Simulation summary

## Mg5SSe4 (space group R3m)
DFT-LDA results
orientationally averaged effective hole mass (harmonic average): 0.542 m0

## AlGaInP3 (space group Cm), +0.5% [010] uniaxial strain
DFT (PBEsol) results
orientationally averaged effective hole mass (harmonic average): 0.240 m0
strain-induced change in total energy: 0.181 meV/atom
longitudinal stress in uniaxial tension (+) or compression (−): 0.560 GPa

## YAlN2 (space group P3m1)
DFT (PBEsol) results
orientationally averaged effective hole mass (harmonic average): 1.903 m0
Voigt–Reuss–Hill shear modulus: 42.49 GPa
VRH Young's modulus: 115.6 GPa
C11: 199.9 GPa
C12: 92.69 GPa

## Nb2ScLaO8 (space group I-4), -1.5% [001] uniaxial strain
DFT (PBE) results
orientationally averaged effective hole mass (harmonic average): 1.720 m0

## MnCaF2I2 (space group R-3m)
DFT-LDA results
orientationally averaged effective hole mass (harmonic average): 1.907 m0
highest spin magnetic moment among all atomic sites: 4.879 Bohr magnetons

## B6PN5 (space group P31m)
DFT (PBEsol) results
orientationally averaged effective hole mass (harmonic average): 0.663 m0

## AgP2SbSe6 (space group C2)
PBE+D3(BJ) results
remark: doubtful
orientationally averaged effective hole mass (harmonic average): 0.779 m0

## TiO2 (space group P21/c), in the unit cell of HfO2
r2SCAN+rVV10 results
remark: doubtful
orientationally averaged effective hole mass (harmonic average): 1.827 m0
observed: unstrained TiO2 (anatase, I41/amd): hole mass = 0.8 m_e

## LiNaSe (space group F-43m)
DFT-LDA results
orientationally averaged effective hole mass (harmonic average): 0.654 m0

## anti-K2NiF4-type Ca4Sb2O, biaxially strained by +1.6% in the (001) plane, cell otherwise fixed
GLLB-SC results
orientationally averaged effective hole mass (harmonic average): 0.397 m0

## Sc2Ge2S5 (space group P-3m1)
rev-vdW-DF2 results
orientationally averaged effective hole mass (harmonic average): 0.547 m0

## TiNaKO3 (space group C2/c), -3% [010] uniaxial strain
DFT (PBE) results
orientationally averaged effective hole mass (harmonic average): 2.410 m0

## thortveitite-type In2Ge2O7, -1% [010] uniaxial strain
DFT (PBEsol) results
orientationally averaged effective hole mass (harmonic average): 1.177 m0
strain-induced change in total energy: 0.424 meV/atom
longitudinal stress in uniaxial tension (+) or compression (−): -0.868 GPa

## Ga5AlP6 (space group Pm), +3% biaxial strain in the (001) plane
DFT (PBEsol) results
orientationally averaged effective hole mass (harmonic average): 0.222 m0
strain-induced change in total energy: 20.30 meV/atom
avg. in-plane stress (+ = tension): 5.233 GPa

## GeSiN2O (space group Cm), biaxial ε_∥ = -1%, (001) plane
GLLB-SC results
remark: doubtful
orientationally averaged effective hole mass (harmonic average): 4.298 m0

## Al2Ga4PAs5 (space group Cm), biaxial ε_∥ = -1.5%, (100) plane
DFT (PBEsol) results
orientationally averaged effective hole mass (harmonic average): 0.157 m0
strain-induced change in total energy: 5.494 meV/atom
avg. in-plane stress (+ = tension): -2.599 GPa

## Rb3Ge3Br2ClI6 (space group Cm), biaxial ε_∥ = -1.5%, (001) plane
DFT (PBEsol) results
orientationally averaged effective hole mass (harmonic average): 0.083 m0
strain-induced change in total energy: 1.490 meV/atom
avg. in-plane stress (+ = tension): -0.396 GPa

## SnTi2Ba3O9 (space group P4/mmm)
DFT (r2SCAN) results
remark: doubtful
orientationally averaged effective hole mass (harmonic average): 1.408 m0

## TiHfSrBaO6 (space group F-43m)
DFT (PBEsol) results
remark: doubtful
orientationally averaged effective hole mass (harmonic average): 1.171 m0

## elpasolite Rb2NaYF6 (space group Fm-3m)
vdW-DF-cx results
remark: doubtful
orientationally averaged effective hole mass (harmonic average): 4.517 m0

## InGaAl2S6 (space group R3)
DFT (PBEsol) results
orientationally averaged effective hole mass (harmonic average): 0.629 m0

## SnCd2MgO4 (space group Amm2), +2% strain along [010], no Poisson relaxation
optB86b-vdW results
orientationally averaged effective hole mass (harmonic average): 0.750 m0

## Mo4S4SeTe3 (space group Cm), biaxial ε_∥ = -0.8%, (100) plane
GLLB-SC results
remark: doubtful
orientationally averaged effective hole mass (harmonic average): 1.391 m0

## WSSe (space group P3m1), +0.8% biaxial strain in the (0001) plane
rev-vdW-DF2 results
orientationally averaged effective hole mass (harmonic average): 0.878 m0
strain-induced change in total energy: 1.961 meV/atom
avg. in-plane stress (+ = tension): 1.988 GPa